DFT results

Formula & Symmetry & System & Method & Calculated smallest direct gap [eV] & measured \\
\hline
ordered ZnSe0.2Te0.8 & No. 44 & - & GLLB-SC & 1.896 & - \\
B1 MgO (001) & - & film 4.2 angstroms in thickness & GLLB-SC & 7.675 & bulk MgO (Fm-3m): band gap = 7.77 eV \\